DFT results

Formula, Space group, Case, Functional, Remark, Result
"V_O filled by two H in amorphous In-Ga-Zn-O, In:Ga:Zn = 5:1:3", -, site-averaged, HISS, a learned potential made the glass; not checked against measurements, "(0/+2) charge transition level below the CBM -0.57 eV; CTL (+2/0) depth from the CBM, including any downhill hop at each charge -0.42 eV"
As-doped wurtzite Al0.75Sc0.25N (4.17% anion substitution), -, "zero pressure, one Al36Sc12N46As2 SQS, single-domain state", r2SCAN+rVV10, -, e33 (clamped-ion) -0.49 C/m²; internal-strain term of e33 2.47 C/m²; clamped-ion C33 387 GPa
CH2C(CH)OH adsorbed on Cu(111), -, -, rev-vdW-DF2, -, closest C(ads)–Cu(surf) contact 1.98 Å; longest C-H bond length in the adsorbate 1.11 Å; longest intra-adsorbate C-C bond length 1.45 Å; C–O bond distance in the adsorbate 1.37 Å; O–H bond distance in the adsorbate 0.98 Å
alpha-Al2O3, R-3c, "F on O's site next to interstitial H, charge -1, spin 1/2, about C1 symmetry, nucleus: Al with 1 H at 1.58 Å and 5 O at 1.88 to 2.15 Å, 3.6 Å from the atom with the most spin", r2SCAN on HSE06 geometries, this charge is never the stable one, ²⁷Al CQ -14.3 MHz; integrated spin magnetization in the atom's Voronoi volume 0.041 electrons
deposition of solid Mo from Mo(C6H6)2 vapor with release of 2 C6H6(g), -, -, r2SCAN+rVV10//rev-vdW-DF2, "this method missed its lab check, putting depositions too far uphill", ΔEel for the reaction -1.48 eV; reaction free energy at 200 °C with each gas at 1 bar -2.25 eV; reaction free energy at 300 °C with each gas at 1 bar -2.41 eV; reaction free energy at 400 °C with each gas at 1 bar -2.57 eV
surface-hydroxylated m-HfO2(-111) (2.3 OH_t and 2.3 OH_br per nm²), -, "F atom (in C2F3O2; bonded to C; one of 3 alike) of the adsorbed product of the step OH* + CF3COOH → O2CCF3* + H2O, surface coverage 0.76 nm⁻²", r2SCAN ΔSCF on r2SCAN+rVV10 geometries, "its lab check passed, but had no case like this; the product may have lower forms", BE(F 1s) relative to E_vac of the surface prior to adsorption (single-line experimental calibration) 693.46 eV
Na in place of Ba at the 180° domain wall on (100) in tetragonal BaTiO3, -, "with a and b clamped to SrTiO3, charge -1, defect at (0, 0, 0) of the non-polar parent's cell, one defect per 65 Å² of wall", r2SCAN on r2SCAN+rVV10 geometries, "not checked against measurements; the defect partly reverses its neighbours; uncorrected for its images' field, which can attract the wall", "trapping energy of the defect at the domain wall, positive if attractive 0.000 eV; energy difference between the two domains (absolute value) 0.000 eV"
a-In–Ga–Zn–O with cation ratio In:Ga:Zn = 2:2:1, -, "O atom (bonded to 1 In and 2 Ga; 2.79 Å from the defect) at interstitial H (charge +1; as a hydroxyl; nearest metals In at 2.3 Å, Ga at 2.6 Å, In at 2.6 Å, In at 2.7 Å and Ga at 2.9 Å)", LAK on r2SCAN geometries, such values missed their lab check; a learned potential made the glass, ¹⁷O C_Q 4.87 MHz